{"compound": "Ti2RuZn", "space_group": "P4/mmm", "method": "PET-OMat-S (machine-learned potential)", "elastic stiffness c44 [GPa]": 68.04, "Poisson's ratio (Voigt–Reuss–Hill average)": 0.300, "longitudinal sound speed in the polycrystalline material [km s⁻¹]": 5.694, "S-wave velocity of the polycrystalline material [km s⁻¹]": 3.041, "Debye temperature from elastic constants [K]": 409.3}